Calculated properties

[PET-OMat-S (machine-learned potential)] trigonal Ag7Pd2 in P-31m, Mg_Ag defect (next to 10 Ag and 2 Pd), 1 in 21: ΔE_sub = -0.89 eV
[r2SCAN+SOC] AuCu2GaTe4 in I-42m, Zn substituting for Ga, 1 in 4 (remark: doubtful: it includes the strain energy of another functional's geometry): ΔE_sub = 0.35 eV
[r2SCAN-L] tetragonal RuV8 in I4/mmm, Nb_V defect (next to 2 Ru and 6 V), 1 in 24 (remark: doubtful: it includes the strain energy of another functional's geometry): ΔE_sub = 0.37 eV
[PET-MAD-S 1.6 (machine-learned potential)] A15 Nb3Si in Pm-3n, Ru_Nb defect, 1 in 24: ΔE_sub = -0.25 eV
[HSE] Sc4GeCBi in P21/m, Sb substituting for Bi, 1 in 4: ΔE_sub = -0.64 eV
[r2SCAN+D4] monoclinic Zn6HgS5Se2 in Cm, As_S defect (site 1 of 5), 1 in 15 (remark: doubtful: it includes the strain energy of another functional's geometry): ΔE_sub = 2.59 eV
[GGA-PBEsol] beta-V2BaP4O14, Cd_V defect, 1 in 4: ΔE_sub = 2.20 eV
[GGA-PBEsol] NaCl-type indium monotelluride, Gd_In defect, 1 in 16 (remark: doubtful): ΔE_sub = -2.14 eV
[DFT-LDA] monoclinic ordered W0.5Mo0.5STe in P21/m, Sc_Mo defect, 1 in 4 (remark: doubtful: it includes the strain energy of another functional's geometry): ΔE_sub = -1.10 eV
[r²SCAN] L12 InPt3 in Pm-3m, Ca_In defect, 1 in 8 (remark: doubtful): ΔE_sub = -0.77 eV
[SOGGA] Mg2ScSn in P4/mmm, Bi substituting for Sn, 1 in 8 (remark: doubtful: it includes the strain energy of another functional's geometry): ΔE_sub = 0.50 eV
[r2SCAN+SOC] Ni5InTe in P4/mmm, Se substituting for Te, 1 in 4: ΔE_sub = -0.17 eV
[r²SCAN] cubic Hf3La2O9 in I23, vanadium dopant on a hafnium site, 1 in 6 (remark: doubtful): ΔE_sub = 3.00 eV
[BEEF-vdW] orthorhombic AgAu5 in Cmmm, Pd_Ag defect, 1 in 6 (remark: doubtful: it includes the strain energy of another functional's geometry): ΔE_sub = -0.22 eV
[SevenNet-l3i5 (machine-learned potential)] hexagonal InZnTi4N2 in P-6m2, B_N defect, 1 in 8: ΔE_sub = 2.42 eV
[GGA-PBEsol] Ti3Pt in Pm-3n, Ir substituting for Ti, 1 in 24: ΔE_sub = -1.25 eV
[DFT-LDA] orthorhombic ordered K0.2Na0.8I in Immm, Cs_K defect, 1 in 5 (remark: doubtful: it includes the strain energy of another functional's geometry): ΔE_sub = 0.30 eV
[r2SCAN-L] trigonal AlWNbC in P-3m1, Hg_Al defect, 1 in 8 (remark: doubtful: it includes the strain energy of another functional's geometry): ΔE_sub = 1.49 eV
[r²SCAN] ZrIrNiAl in F-43m, Tl substituting for Al, 1 in 8: ΔE_sub = 2.12 eV
[HSE] chalcopyrite copper gallium telluride, Sb_Ga defect, 1 in 10 (remark: doubtful: it includes the strain energy of another functional's geometry): ΔE_sub = 2.06 eV
[HSE06+D3(BJ)] trigonal ordered Hf0.25Zr0.5Ti0.25Se2 in P3m1, In_Zr defect (site 1 of 2), 1 in 8 (remark: doubtful: it includes the strain energy of another functional's geometry): ΔE_sub = 4.22 eV
[MS2] BaMg2Ge2 in I4/mmm, Pb substituting for Mg, 1 in 10 (remark: doubtful: it includes the strain energy of another functional's geometry): ΔE_sub = 0.96 eV
[DFT-LDA] beta-Mn-type Al2Mo3C, O_C defect, 1 in 4 (remark: doubtful: it includes the strain energy of another functional's geometry): ΔE_sub = -2.14 eV
[GGA-PBEsol] RbLiMoO4 in Cc, Pb substituting for Li, 1 in 4: ΔE_sub = 4.20 eV